Compound, Space group, System, Method, Remark, Result
CrAs2, P63/mmc, -, PBEsol, -, volume 17 Å³ per atom
Co4HfTiSi4 (cobalt hafnium titanium silicide), "Cmmm, #65", -, MACE-MPA-0 (machine-learned potential), -, bulk modulus 183 GPa
YTlSSe, "P-6m2, #187", -, r²SCAN, -, hole mass (harmonic mean over directions) 0.335 m_e
Ca2InSbO6, "C2/m, #12", -1.6% biaxial strain parallel to (100), MACE-MPA-0 (machine-learned potential), -, volume 13 Å³ per atom
intermetallic Fe2Ni2Al, "R-3m, #166", -, RPA@PBEsol, doubtful: it includes the strain energy of another functional's geometry, formation energy -0.2 eV per atom
KCuAgBiCl6, R3, -, PBEsol, -, static dielectric constant 9
Li2CuBiS4 (lithium copper bismuth sulfide), "I-42m, #121", -, PBEsol, -, volume 21 Å³ per atom
In6LuScO2 (indium lutetium scandium oxide), "Fm-3m, #225", constrained to the Y6LuScO2 lattice, r²SCAN, without LO-TO splitting, highest zone-center phonon frequency 189 cm⁻¹